| formula | space group | method | computed onset above band gap [eV] | onset of direct absorption at 10 per μm [eV] | direct absorption at 589 nm [per μm] | efficiency of an ideal solar cell 0.5 μm thick by direct absorption [%] |
|---|---|---|---|---|---|---|
| orthorhombic NpCm₂N₄ | No. 55 | r2SCAN shifted to the HSE06 gap | 1.25 | 2.47 | 1.4 | 7.0 |